HSE06 predicts that SnTi₂O₆ (space group #162) has a calculated band gap Eg of 3.53 eV.
HSEsol+SOC gives the (0001) surface of Ta2Mo5 (space group R-3m) (6.4 Å film) a calculated band gap Eg of 0.00 eV.
HSE06 gives Al₂Fe₃Ti (space group #123) a calculated band gap Eg of 0.00 eV.
HSE03 predicts that TlSbO₄ (space group #65) has a calculated band gap Eg of 0.81 eV.
PBEsol predicts that the (100) surface of CaPd2SiP (space group I4mm) (4.1 Å film) has a calculated band gap Eg of 0.00 eV.
HISS predicts that SnHfO₄ (space group #65) has a calculated band gap Eg of 5.28 eV.
r2SCAN predicts that the (11-20) surface plane of HfYN₂ (space group #166) (thickness t = 8.2 Å) has a calculated band gap Eg of 0.00 eV.
HSE06 predicts that a slab cut parallel to the (001) plane of Sn₂CuLi₂ (t ≈ 10 Å, outermost Li atoms replaced with Ag) has a calculated band gap Eg of 0.00 eV.
HSE06 predicts that InAgMg₂S₄ (space group #42) has a calculated band gap Eg of 2.87 eV.
PBEsol+SOC predicts that the (110) surface of CoPt2 (space group I41/amd) (4.0 Å film) has a calculated band gap Eg of 0.00 eV.
HISS gives the (100) surface plane of Al₅NbTi₂ (space group #139) (thickness t = 5.9 Å) a calculated band gap Eg of 0.00 eV.
N12 predicts that a sheet of AlB2N3 (space group P63/mcm) (2 layers) has a calculated band gap Eg of 3.54 eV.
r2SCAN+rVV10 predicts that the (110) surface of RhNi4Al5 (space group P4/mmm) (6.1 Å film) has a calculated band gap Eg of 0.00 eV.
HSE06 gives the (100) surface plane of Ir₂UGe₂ (space group #129) (thickness t = 6.2 Å) (remark: not the ground state) a calculated band gap Eg of 0.00 eV.
HSEsol predicts that SrAg3Ga2 (space group C2/m) has a calculated band gap Eg of 0.00 eV.
revTPSS gives Ta4Pt (space group P-1) a calculated band gap Eg of 0.00 eV.
HSE06 predicts that Al8As3PSb4 (space group C2) has a calculated band gap Eg of 1.80 eV.
r2SCAN gives the (010) surface plane of CoMo₂W₂ (space group #8) (thickness t = 6.3 Å) a calculated band gap Eg of 0.00 eV.
rev-vdW-DF2 gives the (100) surface plane of VNb₂Si₂ (space group #127) (thickness t = 13.0 Å) a calculated band gap Eg of 0.00 eV.
PBEsol predicts that the (010) surface plane of AlIn₂NiIr₂Ti₃ (space group #38) (thickness t = 12.6 Å) has a calculated band gap Eg of 0.00 eV.
r2SCAN predicts that Cu₂AuAgF₁₂ (space group #5) has a calculated band gap Eg of 0.00 eV.
HSE03+SOC predicts that Zn₂Au₂PtPd₃ (space group #107) has a calculated band gap Eg of 0.00 eV.
r2SCAN predicts that ordered InGaSn₀.₅Ge₀.₅Te₃ (space group #38) has a calculated band gap Eg of 0.00 eV.
HISS gives AlNi6Cu (space group P4/mmm) a calculated band gap Eg of 0.00 eV.